Calculated properties

Calculations on Ca2CdAs2 (space group Cmc21) with optB86b-vdW yield a formation energy per atom of -0.99 eV atom⁻¹.
With DFT-r2SCAN, we obtain for Zn4Te3Se (space group P-43m) a high-frequency dielectric constant of 7.52.
With r2SCAN+rVV10, we obtain for Cs2HfSe3 (311) (space group No. 63) a specific surface energy of 0.31 J m⁻².
Calculations on fluorine in an interstitial position (F_i) in WSeS (space group No. 164) with a hydrogen-like model (on r2SCAN+rVV10's band mass) (remark: a hydrogen-like estimate) yield an EA − E_VBM of the defect (HSE06) of 0.10 eV and a deepest defect level from the nearest band edge (HSE06) of 0.10 eV.
With DFT-PBEsol, we obtain for DyPt2In (space group No. 194) a formation energy per atom of -0.96 eV atom⁻¹.
Calculations on BaGa2B2O7 (space group No. 63) with PBEsol, at the ground state's structure yield an estimated depth of the Ce³⁺ 5d level below the conduction band edge of 0.21 eV.
Calculations on NaLuO2 (space group No. 166) with DFT-HSE06 yield a theoretical minimum direct band gap of 5.59 eV.
With DFT-r2SCAN, we obtain for In8SbAs7 (space group No. 216) a density of 5.53 g cm⁻³, an energy relative to competing phases of 13 meV/atom and an atomisation energy per atom of 2.97 eV atom⁻¹.
With r2SCAN+rVV10, we obtain for La5Te7 (20-3) (space group No. 12) a specific surface energy of 0.61 J m⁻².
With r2SCAN+U+rVV10, we obtain for the (010) surface of SnVO4 (space group Cmmm) an E_vac − E_VBM of 6.06 eV.
Calculations on SnS2 (space group P21/c) with rev-vdW-DF2 yield a sliding energy barrier of 2.99 meV/Å^2 and an interlayer sliding barrier (at the harder gap if there are two) of 2.99 meV/Å^2.
With DFT (LDA), we obtain for Zr2AlC MAX phase a formation energy per atom of -0.70 eV atom⁻¹.
With DFT-r2SCAN, we obtain for CaPd2Cu (101) (space group No. 139) a specific surface energy of 1.01 J m⁻².
Calculations on Cu5S4 (01-11) (space group No. 156) with DFT-r2SCAN yield a specific surface energy of 0.33 J m⁻².
With DFT-r2SCAN, we obtain for the (10-10) surface of V2AlN (space group P63/mmc) a r2SCAN energy change on adsorption of H2O without dissociation of -0.68 eV.
Calculations on Hf15TaO32 (space group No. 1) with DFT-r2SCAN yield a density of 10.13 g cm⁻³, an energy relative to competing phases of 15 meV/atom and an atomisation energy per atom of 7.78 eV atom⁻¹.
Calculations on the (001) surface of Zr3Te (space group I-4) with DFT-r2SCAN yield a work function φ of 3.23 eV.
Calculations on NaNd3MnTi3O12 (010) (space group No. 1) with DFT-r2SCAN (remark: may be polar) yield a specific surface energy of 1.39 J m⁻².
Calculations on L12 LuAl3 (211) (space group No. 221) with DFT-r2SCAN yield a work function φ of 3.90 eV.
With r2SCAN+rVV10, we obtain for PdZnIn (space group No. 63) a shear elastic modulus of 41 GPa and a Young's modulus E of 110 GPa.
Calculations on the (010) surface of Nb3Be3Ga2 (space group Cmcm) with DFT-r2SCAN yield a r2SCAN energy change on adsorption of H2O without dissociation of -0.82 eV.
Calculations on ZnTiNb2O8 (space group No. 8) with DFT-r2SCAN yield a shear elastic modulus of 85 GPa and a Young's modulus E of 220 GPa.
With a learned potential, on slabs that it relaxed and DFT didn't, we obtain for MgBe2Te3 (space group No. 9) a weighted surface energy ⟨γ⟩ from the Wulff construction (slabs optimised with an ML potential, not with DFT) of 0.51 J m⁻², an area fraction of the dominant facet family in the Wulff shape (MLIP-relaxed slabs, no DFT relaxation) of 34 %, an equilibrium morphology flatness from MLFF-optimised slabs without DFT re-optimisation of 1.02, an elongation of the equilibrium crystal shape from slabs relaxed with a machine-learned potential rather than DFT of 1.04 and a sphericity Ψ of the Wulff construction from slabs optimized with a machine-learned interatomic potential and not with DFT of 0.904.
With r2SCANh, we obtain for Al2Te4O11 (space group No. 14) a theoretical Eg of 3.97 eV.
With DFT-r2SCAN, we obtain for ErIrP (space group I41md) a density of 11.87 g cm⁻³, an energy relative to competing phases of 7 meV/atom and an electronic DOS g(EF) of 0.41 per eV per atom.
Calculations on Li2BaGa3 (space group Cmcm) with DFT-r2SCAN yield an atomic volume of 21.1 Å^3/atom.
With DFT-r2SCAN, we obtain for Pt7Ag (space group No. 225) a formation energy per atom of -0.01 eV atom⁻¹.
With DFT-r2SCAN, we obtain for TiW3 (010) (space group No. 71) a specific surface energy of 3.12 J m⁻².
With HSEsol, we obtain for Mg2ZnO3 (space group No. 164) a theoretical Eg of 5.09 eV.
Calculations on CrB-type MnB (111) with RPBE yield a RPBE adsorption energy of H of -0.34 eV, a RPBE adsorption energy of S of -1.45 eV and a ΔE_H* − ΔE_S* (RPBE) of 1.11 eV.
With DFT-r2SCAN, we obtain for CaAg4Al2 (space group No. 139) a density of 6.73 g cm⁻³, an energy relative to competing phases of 14 meV/atom, an atomisation energy per atom of 3.19 eV atom⁻¹ and an electronic DOS g(EF) of 0.29 per eV per atom.
With DFT-r2SCAN, we obtain for Pd32N (space group No. 221) (spin-unpolarized) a density of 11.67 g cm⁻³, an atomisation energy per atom of 4.07 eV atom⁻¹ and an electronic DOS g(EF) of 1.78 per eV per atom.